Simulation summary

Task: estimate the r2SCAN, from the optical spectrum result for B2 ZrRu.
Answer: plasma energy of the free electrons 4.79 eV

Task: estimate the DFT-r2SCAN result for Y4GaGe2 (I-42d).
Answer: volume 25 Å³/atom

Task: estimate the DFT-r2SCAN result for Ba2MgH6 (P-3m1).
Answer: net moment 0.0 μB/atom

Q: What does DFT-r2SCAN give for Rb3LuGe3O9 (C222_1)?
A: The static permittivity is 8.